Simulation summary

Q: What does PBEsol ΔSCF on r2SCAN+rVV10 geometries give for a surface Si atom (bonded to 3 N, and to Cl of the adsorbate; 0.2 Å below the adsorbate-free surface's top heavy atom) beside the adsorbed product of the step HfCl4 → HfCl3* + Cl* on bare β-Si₃N₄ (0001) surface (coverage 0.67 per nm²) (remark: its lab check passed, but had no case like this; the surface is metastable, as it has a lower form; the product may have lower forms)?
A: The silicon 2p3/2 ionisation energy referred to the adsorbate-free surface's vacuum level after calibration against a single measured line is 106.45 eV and the ΔEB(Si 2p3/2) relative to the substrate line is -0.28 eV.